| Compound | Symmetry | System | Functional | Result | lab value |
|---|---|---|---|---|---|
| Al3Co | Pm-3m | [111] axis strained uniaxially by -1.2% | EAM (force field) | lowest optical phonon at the zone centre (negative if imaginary) -25.82 cm⁻¹ | - |
| ZnSnTe2 | - | sheet, strained +3% along both in-plane axes | PET-MAD-S 1.6 (machine-learned potential) | lowest optical phonon at the zone centre (negative if imaginary) 25.83 cm⁻¹ | - |
| half-Heusler HfNiSn | F-43m | -3% uniaxial strain along [111] | optB88-vdW | lowest optical phonon at the zone centre (negative if imaginary) 163.1 cm⁻¹ | - |
| SiC | P3m1 | - | PBEsol | lowest optical phonon at the zone centre (negative if imaginary) 163.1 cm⁻¹; mean electronic relative permittivity 7.131; long-wavelength refractive index (mean over directions) 2.670; birefringence (extraordinary less ordinary index) 0.041 | SiC (phase not stated): electronic permittivity = 6.52 (300 K), refractive index = 2.65 (visible), size of the birefringence = 0.043 (visible) |
| Mo2WSi6 | C222 | +2% [100] uniaxial strain, lateral dimensions fixed | PET-MAD-S 1.6 (machine-learned potential) | lowest optical phonon at the zone centre (negative if imaginary) 157.1 cm⁻¹ | - |
| MoN | P63/mmc | +1% biaxial strain in the (0001) plane | MACE-MPA-0 (machine-learned potential) | lowest optical phonon at the zone centre (negative if imaginary) 101.5 cm⁻¹ | - |
| Zn4Se3Te | P3m1 | - | SevenNet-0+D3(BJ) (machine-learned potential) | lowest optical phonon at the zone centre (negative if imaginary) 33.96 cm⁻¹ | - |
| rock-salt TiN | Fm-3m | -1% uniaxial strain along [110] | GFN1-xTB (tight binding) | lowest optical phonon at the zone centre (negative if imaginary) 281.2 cm⁻¹ | - |
| Al3InSc2N6 | Amm2 | - | PET-MAD-S 1.6 (machine-learned potential) | lowest optical phonon at the zone centre (negative if imaginary) 37.89 cm⁻¹ | - |
| α′-Ag3In | Pm-3m | - | PBE+D3(BJ) | lowest optical phonon at the zone centre (negative if imaginary) 100.6 cm⁻¹ | - |
| WVSc | Imma | - | PET-OMat-S (machine-learned potential) | lowest optical phonon at the zone centre (negative if imaginary) 72.24 cm⁻¹ | - |
| Bi2Te3 | R-3m | - | PET-OMat-S+D3(BJ) (machine-learned potential) | lowest optical phonon at the zone centre (negative if imaginary) 37.91 cm⁻¹ | - |
| InI | - | sheet, uniaxial strain εyy = +0.5%, y in-plane and ⊥ shortest lattice vector | PBE | lowest optical phonon at the zone centre (negative if imaginary) 25.76 cm⁻¹ | - |
| RbYOTe | Pmm2 | -1.5% biaxial strain in the (001) plane | PBEsol | lowest optical phonon at the zone centre (negative if imaginary) 42.99 cm⁻¹ | - |
| MgCdHgS3 | P3m1 | - | PET-OMAD-S (machine-learned potential) | lowest optical phonon at the zone centre (negative if imaginary) 27.47 cm⁻¹ | - |
| Bi2Se3 | - | sheet | CHGNet 0.3.0 (machine-learned potential) | lowest optical phonon at the zone centre (negative if imaginary) 10.22 cm⁻¹ | - |